Calculations on Na2AuP (#63) (+1% uniaxial strain along [001]) with PBE yield a lattice constant a of 8.753 Å, a lattice constant b of 6.752 Å, a lattice constant c of 6.024 Å, a density of 5.110 g/cm³, a mean distance to the nearest neighbour of 2.669 Å and a shortest distance from P to its first shell of neighbours of 2.406 Å.